HISS gives hafnium vanadate (Pa-3) a theoretical minimum direct band gap of 4.835 eV.
HSE06 hybrid DFT predicts that Ca6Te2S3Se (C2) has a theoretical minimum direct band gap of 3.197 eV.
DFT (PBEsol) predicts that brownmillerite Sr2In2O5 (Ima2) (+2.4% biaxial strain in the (100) plane) has a theoretical minimum direct band gap of 1.027 eV.
HSE06 hybrid DFT predicts that RbK2InCl4 (rubidium potassium indium chloride) (P2/m) has a theoretical minimum direct band gap of 4.441 eV.
WC predicts that Ca3SbBr3 (Pm-3m) has a theoretical minimum direct band gap of 1.589 eV.
PBE0 predicts that Pb3CdSTe3 (R3m) has a theoretical minimum direct band gap of 1.697 eV.
AM05 gives cadmium(II) selenide (R3m) a theoretical minimum direct band gap of 0.600 eV. As measured, CdSe (α, P63mc) has a band gap of 1.74 eV (298 K).
DD-r²SCANH predicts that Li2TlAsS4 (I-42m) has a theoretical minimum direct band gap of 2.765 eV.
rVV10 gives TiSnPtS6 (titanium tin platinum sulfide) (P3m1) (at the lattice parameters of HfSnPtS6) a theoretical minimum direct band gap of 0.287 eV.
r2SCAN meta-GGA predicts that Mg2AgGaS4 (magnesium silver gallium sulfide) (I-42m) has a theoretical minimum direct band gap of 2.723 eV.
r²SCAN+D3(BJ)-ATM predicts that Mg2Sn2GeO8 (C2) has a theoretical minimum direct band gap of 3.553 eV.
evGW0@r²SCAN gives vanadium(V) oxide arsenate (P4/nmm) a theoretical minimum direct band gap of 4.732 eV.